| crystal | system | theory | remark | result |
|---|---|---|---|---|
| V_O near the a-Al2O3/a-SiO2 interface | 0.9 Å into the amorphous SiO2 from interface 1, total charge 0, reaction: Si-Si + a free H atom → Si• + H-Si, or a bridge of H | r²SCAN | one path at one site in one model; the start is hardly a minimum; the reactants have a lower arrangement; not checked against measurements | forward barrier 0.00 eV; reaction energy (final less initial state) -0.39 eV |
| near-interface Si dangling bond (two O and one Ge back-bonds) at SiO2/Ge(001) | 1.1 Å into the amorphous SiO2 from interface 2, total charge 0, reaction: Si• + H2 → Si-H + H | r²SCAN+rVV10 | one path at one site in one model; the bonds that change differ from those named; the released atom ends up bonded, not free; an end point may not be fully relaxed; the path dips below its start; the same calculation in HSE06 missed its lab check | forward barrier 1.64 eV; reaction energy (final less initial state) 0.25 eV |
| an O dangling bond (backed by one Hf) near the interface of amorphous HfO2 on monolayer MoS2 | 1.4 Å into the amorphous HfO2 from interface 1, total charge 0, reaction: O-H + H′2 → O-H′ + HH′ | RPBE | one path at one site in one model; more than one step, with one saddle converged; not checked against measurements | forward barrier 1.19 eV; reverse barrier 1.18 eV |
| an O vacancy near the interface of Al2O3 on cation-terminated In0.5Ga0.5As(001) | 1.0 Å into the amorphous Al2O3 from interface 1, the upper cation-terminated (001) face of In0.5Ga0.5As against Al2O3, total charge 0, reaction: the O vacancy + H2 → 2 H on its cations | RPBE | one path at one site in one model; not checked against measurements | forward barrier 0.34 eV; reverse barrier 1.44 eV; reaction energy (final less initial state) -1.10 eV |
| regular O atom near the interface of amorphous Al2O3 on ZnO(11-20) | 5.3 Å into the amorphous Al2O3 from interface 2, total charge +1, reaction: among the atoms of O-H, a step that breaks O-Al, Al-O, Al-O, Al-O and O-H and forms O-H, Al-O, Al-O, Al-O, Al-O and Al-O | HSE06 | one path at one site in one model; a more direct path may be much lower; HSE06 and r2SCAN have different tops; not checked against measurements | forward barrier 1.35 eV; reverse barrier 0.12 eV |
| near-interfacial V_O in model 2 of an amorphous HfO2/SiO2 bilayer, both layers amorphous | 5.3 Å into the amorphous SiO2 from interface 1, total charge 0, reaction: Si-Si + HF → Si-F + H-Si | r²SCAN | one path at one site in one model; not checked against measurements | forward barrier 1.21 eV; reverse barrier 3.35 eV; reaction energy (final less initial state) -2.15 eV |
| a regular Si-O bond near the interface of HfO2/nitrided SiO2 on Si(001) | 1.4 Å into the amorphous SiO2 from interface 2, the first interface of SiO2 with HfO2, total charge 0, reaction: among the atoms of Si-O + a free H atom, a step that breaks Hf-O and Hf-O and forms Hf-O, Hf-O, Hf-O and O-H | RPBE | one path at one site in one model; a more direct path may be much lower; the path may cross electronic states; may include a change elsewhere in the stack; not checked against measurements | forward barrier 0.84 eV |
| non-bridging O bonded to one Al near the a-Al2O3/1L WSe2 interface | 1.1 Å into the amorphous Al2O3 from interface 2, total charge 0, reaction: O-H + H′2 → O-H′ + HH′ | r²SCAN+rVV10 | one path at one site in one model; not checked against measurements | forward barrier 1.89 eV; reverse barrier 1.89 eV; reaction energy (final less initial state) 0.00 eV |
| oxygen vacancy near the interface between nitrided SiO2 and the polar faces of 4H-SiC | 0.4 Å into the amorphous SiO2 from interface 1, the Si face, (0001), of 4H-SiC against nitrided SiO2, total charge 0, reaction: Si-Si + NH3 → Si-NH2 + H-Si | RPBE | one path at one site in one model; an end point may not be fully relaxed; may include a change elsewhere in the stack; the path dips below its start; not checked against measurements | forward barrier 0.82 eV; reaction energy (final less initial state) -0.27 eV |
| unsaturated bond on a Si atom bonded to three N atoms, close to the interface of Si3N4 on the polar faces of Al0.25Ga0.75N | 1.0 Å into the amorphous Si3N4 from interface 2, the N face, (000-1), of Al0.25Ga0.75N against Si3N4, total charge 0, reaction: Si-H + H2O → Si-OH + H2 | r²SCAN+rVV10 | one path at one site in one model; not checked against measurements | forward barrier 1.72 eV; reverse barrier 1.44 eV; reaction energy (final less initial state) 0.28 eV |
| a Si dangling bond (backed by two Si and one Ge) near the interface of SiO2 on Si0.5Ge0.5(001) strained to Si | 0.8 Å into the Si0.5Ge0.5 from interface 2, total charge 0, reaction: Si• + NH3 → Si-NH2 + H | HISS | one path at one site in one model; the bonds that change differ from those named; the released atom ends up bonded, not free; not checked against measurements | forward barrier 1.84 eV; reverse barrier 1.09 eV; reaction energy (final less initial state) 0.75 eV |
| defect-free N site near the interface of Si4O5N2 on the Si(001) substrate | 0.1 Å into the amorphous Si4O5N2 from interface 2, total charge +1, reaction: H in a bond of the channel → H on the interface's N | HISS | one path at one site in one model; the reactants have a lower arrangement; not checked against measurements | forward barrier 1.62 eV; reaction energy (final less initial state) -0.56 eV |
| a regular Hf-O bond near the interface of orthorhombic Hf0.5Zr0.5O2(100) on amorphous SiO2 | 0.2 Å into the orthorhombic Hf0.5Zr0.5O2 from interface 1, total charge 0, reaction: among the atoms of Hf-O + HF, a step that breaks Zr-O, Hf-O, Hf-O, Hf-O, Si-O and F-H and forms Zr-O, Hf-O, Hf-O, Si-F and O-H | RPBE | one path at one site in one model; a more direct path may be much lower; an end point may not be fully relaxed; not checked against measurements | forward barrier 1.36 eV |
| three-Ga-backed As dangling-bond trap near the HfO2-on-GaAs(110) interface | 1.3 Å into the GaAs from interface 1, the upper (110) face of GaAs against HfO2, total charge +1, reaction: As-H + H on an anion → bare As + H2 | r²SCAN | one path at one site in one model; HSE06 and r2SCAN have different tops; not checked against measurements | forward barrier 1.54 eV |
| Ge dangling bond backed by two O and one Ge near the GeO2/Ge(001) interface (model 2) | 1.1 Å into the amorphous GeO2 from interface 1, total charge 0, reaction: Ge-H + H2O → Ge-OH + H2 | r²SCAN+rVV10 | one path at one site in one model; an end point may not be fully relaxed; not checked against measurements | forward barrier 1.60 eV; reverse barrier 1.27 eV; reaction energy (final less initial state) 0.32 eV |
| Si dangling bond back-bonded to three O atoms near the interface of SiO2 on Si0.75Ge0.25(001) strained to Si | 3.6 Å into the amorphous SiO2 from interface 2, total charge 0, reaction: Si-H + H2S → Si-SH + H2 | r²SCAN | one path at one site in one model; not checked against measurements | forward barrier 1.71 eV |
| O vacancy near the SiO2/polar-Al0.25Ga0.75N interfaces | 5.9 Å into the amorphous SiO2 from interface 1, the metal face, (0001), of Al0.25Ga0.75N against SiO2, total charge 0, reaction: among the atoms of Si-Si + a free H atom, a step that forms Si-H | r²SCAN+rVV10 | one path at one site in one model; a more direct path may be much lower; the start was held apart, and is no minimum; a doubtful saddle; no saddle lies above both ends; not checked against measurements | forward barrier 0.00 eV |
| Si dangling bond (Si₂Ge back-bonds) near the interface of HfO2/SiO2 with Si0.5Ge0.5(001) strained to the Si lattice | 0.6 Å into the Si0.5Ge0.5 from interface 4, the lower (001) face of Si0.5Ge0.5 against SiO2, total charge +1, reaction: Si-H + H in a bond of the channel → bare Si + H2 | HISS | one path at one site in one model; the same calculation in HSE06 missed its lab check | forward barrier 0.86 eV; reverse barrier 0.34 eV; reaction energy (final less initial state) 0.51 eV |
| a Ge dangling bond (backed by two Si and one Ge) near the interface of SiO2 on relaxed Si0.25Ge0.75(001) | 0.9 Å into the Si0.25Ge0.75 from interface 1, total charge 0, reaction: Ge-H → bare Ge + H on a nearby anion | HISS | one path at one site in one model; the same calculation in HSE06 missed its lab check | forward barrier 2.39 eV; reverse barrier 0.28 eV; reaction energy (final less initial state) 2.11 eV |
| regular As-As bond near the Al2O3/As-terminated GaAs(001) interface | 1.0 Å into the GaAs from interface 1, the upper As-terminated (001) face of GaAs against Al2O3, total charge 0, reaction: among the atoms of As-As + HF, a step that breaks As-H and forms As-H | HSE06 | one path at one site in one model; a more direct path may be much lower; not checked against measurements | forward barrier 1.66 eV; reverse barrier 1.11 eV |